DFT results

Task: estimate the r²SCAN result for Sm3MnAlS7 (P6_3).
Answer: rms displacement along one axis at 298 K (Sm) 0.090 Å, rms displacement along one axis at 298 K (Mn) 0.099 Å, rms displacement along one axis at 298 K (Al) 0.088 Å and rms displacement along one axis at 298 K (S) 0.090 Å

Task: estimate the r2SCAN+U result for SrLaFeSnO6 (Pc).
Answer: vibrational free energy (50 K) 57 meV/atom, vibrational free energy (100 K) 55 meV/atom, vibrational free energy (200 K) 45 meV/atom, vibrational free energy (298 K) 26 meV/atom, vibrational free energy (600 K) -70 meV/atom and vibrational free energy (1000 K) -253 meV/atom

Task: estimate the r²SCAN result for Mn2WSe4 (P1) (remark: may be too low, without LO-TO splitting).
Answer: highest phonon frequency 294 cm-1

Q: What does HSE06 + spin-orbit coupling give for holes in Cd3O2Cl2 (P21/c)?
A: The highest power factor over relaxation time (300 K) is 13 ×10¹⁰ W/(m K² s), the highest power factor over relaxation time (600 K) is 29 ×10¹⁰ W/(m K² s) and the highest power factor over relaxation time (900 K) is 40 ×10¹⁰ W/(m K² s).

Q: What does HSE06 + spin-orbit coupling give for Mg2ZnN2 (I4/mmm)?
A: The undoped conductivity over relaxation time (900 K) is 0.0075 ×10¹⁸ per Ω m s.

Task: estimate the r²SCAN result for BaAl4S7 (Pmn2_1).
Answer: elastic constant (C44) 20.4 GPa, elastic constant (C55) 18.8 GPa and elastic constant (C66) 15.7 GPa

Q: What does r2SCAN+rVV10 give for CrPSeS3 (C2/m) (300 K)?
A: The frequency below which heat is carried (50%) is 46 cm-1 and the frequency below which heat is carried (90%) is 123 cm-1.

Q: What does r2SCAN+rVV10 give for Ba2ScAlS5 (Cmc2_1) (600 K)?
A: The frequency below which heat is carried in 100 nm grains (50%) is 53 cm-1 and the frequency below which heat is carried in 100 nm grains (90%) is 198 cm-1.

Task: estimate the r²SCAN result for BaMgF4 (Cmc2_1).
Answer: elastic constant (C11) 142 GPa, elastic constant (C12) 35.0 GPa, elastic constant (C13) 67.0 GPa, elastic constant (C22) 81.2 GPa, elastic constant (C23) 27.1 GPa and elastic constant (C33) 102 GPa

Q: What does HSE06 + spin-orbit coupling give for mobile electrons in Na2TiO3 (C2/c)?
A: The highest power factor over relaxation time (300 K) is 9.3 ×10¹⁰ W/(m K² s), the highest power factor over relaxation time (600 K) is 16 ×10¹⁰ W/(m K² s) and the highest power factor over relaxation time (900 K) is 18 ×10¹⁰ W/(m K² s).

Task: estimate the r²SCAN result for stannite Cu2ZnGeS4 (I-42m).
Answer: highest polar longitudinal frequency 386 cm-1

Q: What does r2SCAN+U give for FeCO3 (C2/c) (300 K)?
A: The lattice thermal conductivity within one 100 nm grain (a) is 6.5 W/(m K), the lattice thermal conductivity within one 100 nm grain (b) is 6.0 W/(m K) and the lattice thermal conductivity within one 100 nm grain (c) is 5.9 W/(m K).